Simulation summary

1. PdOsS₃ (space group Pca2₁, orthorhombic): r²SCAN+rVV10 volume 15.5 Å³ per atom
2. Al₃Sn₂F₁₇ (space group Cm, monoclinic): r²SCAN (remark: the crystal is unstable) energy to give off F2 4.46 eV per molecule
3. TlSe-type TlInSe₂: DD-r²SCANH with spin-orbit coupling calculated band gap 1.21 eV [experimental value: band gap = 1.21 eV (single crystal, indirect)]
4. Cu₃VO₆ (space group P1̄, triclinic): r²SCAN+rVV10 volume 10.5 Å³ per atom
5. HfSn₃O₅ (space group Pca2₁, orthorhombic): r²SCAN+rVV10 net moment 0.00 μB per atom
6. CoP (space group Pnma, orthorhombic): GGA-PBEsol logarithmic mean energy of the phonons that couple 27.1 meV, product of λ and the phonons' mean square energy 272 meV²
7. AgFe₂OF₅ (space group Pmma, orthorhombic): r²SCAN+U bulk modulus 81 GPa
8. D03 Fe₃Ga, (3 1 1) surface plane: r²SCAN work function 4.00 eV
9. Ba2V5SbAs4 (space group I4/m): r²SCAN bulk modulus 45 GPa
10. SmN (space group Fm-3m), (100) surface: r²SCAN surface energy 0.97 J/m²
11. ZrZn₅ (space group P6/mmm, hexagonal): r²SCAN volume 15.4 Å³ per atom
12. Cu5C2S (space group P1): r²SCAN volume 12.9 Å³ per atom
13. Os3IrB4 (space group P-6m2): r²SCAN volume 10.4 Å³ per atom
14. Zn₂CoMnO₄ (space group P3m1, trigonal): r²SCAN+U bulk modulus 139 GPa
15. MgZn₂GaN₃ (space group P6₃mc, hexagonal): HSE06 calculated band gap 1.43 eV
16. WMo₃N₈ (space group P6̄m2, hexagonal): r²SCAN density 8.54 g/cm³, energy above competing phases 49 meV/atom, cohesive energy 5.66 eV/atom
17. La₄AsO₂ (space group P3m1, trigonal): r²SCAN+rVV10 density 5.68 g/cm³, energy above competing phases 124 meV/atom, cohesive energy 5.86 eV/atom, states at Fermi level 0.17 per eV per atom
18. ScInS₂ (space group P6₃/mmc, hexagonal): r²SCAN density 4.13 g/cm³, energy above competing phases 42 meV/atom, cohesive energy 4.59 eV/atom
19. TlGaSe₂ (space group P4₁2₁2, tetragonal): r²SCAN+rVV10 energy of formation -0.67 eV per atom
20. PbTiO2 (space group C2/m): r²SCAN+U+rVV10 net moment 0.00 μB per atom
21. Sr₂Lu₂O₅ (space group P3̄m1, trigonal): r²SCAN net moment 0.00 μB per atom
22. Fe2SnGe (space group P6mm): r²SCAN volume 16.6 Å³ per atom
23. HgGa₆GeAs₈ (space group F4̄3m, cubic): r²SCAN+rVV10 net moment 0.00 μB per atom
24. Ce6Fe2Ga (space group Immm): r²SCAN largest atomic moment 2.46 μB, magnetisation 0.00 T, size of the spin polarisation at Fermi level 0.00 %